Calculated properties

As-site-doped BAs (F-43m) with 5.7×10²⁰ C atoms per cm³ (1.56% of that sublattice), periodically repeated neutral impurity with -43m point symmetry, at the pure host's r2SCAN lattice constants by DFT (r2SCAN) (remark: not checked against measurements) → mean nearest-neighbour distance of carbon 1.729 Å, displacement Δr of C relative to the host lattice site 0.00 Å, average first-nearest-neighbor (1NN) distance at the host site prior to substitution 2.072 Å
C at the Σ5 (001) twist grain boundary in fcc Ir, 0.74 nm² per solute atom by RPBE (remark: only its sign in r2SCAN was checked against measurements) → free-surface minus interface segregation energy per solute atom (Rice-Wang, negative = embrittling), with the solute at its as-cleaved surface site -0.68 eV
CH₃CH₂CHC* on Al/Cu-terminated η2-CuAl(001), Miller indices in the b < c < a setting by rev-vdW-DF2 → minimum adsorbate–surface C–Al distance 1.98 Å, minimum adsorbate–surface C–Cu distance 2.09 Å, maximum C-C bond length within the adsorbate 1.53 Å
wurtzite aluminum nitride, Si-N pair (Si_{Al}–Nᵢ), charge -1, spin 1/2, about C1 symmetry, nucleus: Al with 4 N at 1.89 to 1.93 Å, 2.7 Å from the atom with the most spin by PBEsol on HSE06 geometries (remark: this charge is never the stable one) → ²⁷Al CQ -1.85 MHz, net spin within the atom's Voronoi cell 0.079 electrons
gaseous Nb(SiH3)F4, name: tetrafluoro(silyl)niobium by G0W0@ωB97X-D3(BJ)//ωB97X-D3(BJ) (remark: not checked against measurements) → EB of occupied level 7 (numbered from the HOMO, degenerate levels grouped) 16.7 eV, EB of occupied level 8 (numbered from the HOMO, degenerate levels grouped) 16.9 eV, EB of occupied level 9 (numbered from the HOMO, degenerate levels grouped) 17.2 eV, EB of occupied level 10 (numbered from the HOMO, degenerate levels grouped) 17.7 eV, EB of occupied level 11 (numbered from the HOMO, degenerate levels grouped) 18.4 eV, EB of occupied level 12 (numbered from the HOMO, degenerate levels grouped) 35.8 eV
amorphous In-Zn oxide (In:Zn = 1:5), O atom (bonded to 3 Zn; to 4 Zn without the defect; 2.99 Å from the defect) at an O vacancy holding one H (charge -1; as H on metal; the missing O was bonded to 4 Zn; nearest metals Zn at 1.9 Å, Zn at 1.9 Å, Zn at 2.0 Å, Zn at 2.5 Å and In at 3.0 Å) by LAK on r²SCAN geometries (remark: such values missed their lab check; a learned potential made the glass; it may ionize in a larger cell; metals trap two of the electrons, and in HSE06 such forms are almost never as stable as charge +1) → NQCC C_Q for ¹⁷O 1.77 MHz
Cl transfer from adsorbed SiCl₂CH₂CHCH₂ to the Ni/Si-terminated NiSi(010) surface (unit cell with b < a < c) to give SiClCH₂CHCH₂* and Cl* by rev-vdW-DF2 → dTS(Si-Cl), breaking bond 3.21 Å, imaginary frequency of the transition state (magnitude, rigid slab) 33 cm^-1, net Bader charge of the adsorbate at the transition state -1.63 e, ΔE_ZPE‡ for the forward reaction -0.02 eV
Ta adsorbed on free-standing single-layer 2H-MoS₂ by hybrid DFT (HSE06) (remark: the same atoms are lower as another defect; such sites, shapes and spins missed their lab check) → μ_spin, net, at charge +1 0.0 Bohr magnetons, distance from Ta to the nearest S atom, charge state q = +1 2.30 Å, Ta atom height h relative to the outer atomic plane of the sheet at charge +1 0.29 Å, Bader charge of the Ta atom in charge state +1 1.50 e, μ_spin, net, at charge 0 1 Bohr magnetons, distance from Ta to the nearest S atom, charge state q = 0 2.31 Å